Computed values

crystal; symmetry; case; functional; remark; result
CrFe3PtNi; Pm; -; vdW-DF2; doubtful; "mean density of states in a window of roughly ±0.2 eV centred on EF 0.972 states/eV per atom; degree of spin polarisation around EF -24.36 %; maximum spin magnetic moment on a single atom 2.519 Bohr magnetons"
NiGeS3; P-31m, #162; fixed SnGeS3 cell; rev-vdW-DF2; doubtful; mean density of states in a window of roughly ±0.2 eV centred on EF 0.725 states/eV per atom
gamma-TiAl; P4/mmm, #123; -; LDA (VWN); -; "mean density of states in a window of roughly ±0.2 eV centred on EF 0.937 states/eV per atom; mean Fermi speed 3.590 10⁵ m/s"
Ba2CuO3; Immm, #71; biaxially strained by -2.4% in the (001) plane, cell otherwise fixed; GGA-PBEsol; -; "mean density of states in a window of roughly ±0.2 eV centred on EF 0.115 states/eV per atom; elastic strain energy 14.11 meV atom⁻¹; direction-averaged in-plane stress σip (positive for tension) -5.764 GPa"
Zr4InGaC2; R-3m, #166; -; r2SCAN+SOC; -; mean density of states in a window of roughly ±0.2 eV centred on EF 0.295 states/eV per atom
Ti3PtAu2; P4/mmm, #123; fixed Sc3PtAu2 cell; GGA-PBEsol; -; mean density of states in a window of roughly ±0.2 eV centred on EF 1.762 states/eV per atom
Co2PtNi; P4/mmm, #123; (001) in-plane biaxial strain of -0.8%; GGA-PBEsol; -; "mean density of states in a window of roughly ±0.2 eV centred on EF 1.023 states/eV per atom; mean Fermi speed 3.344 10⁵ m/s; degree of spin polarisation around EF -61.01 %; maximum spin magnetic moment on a single atom 1.755 Bohr magnetons; elastic strain energy 1.846 meV atom⁻¹; direction-averaged in-plane stress σip (positive for tension) -3.017 GPa"
YRh2B2C; I4/mmm, #139; under 10 GPa; GGA-PBEsol; -; mean density of states in a window of roughly ±0.2 eV centred on EF 0.327 states/eV per atom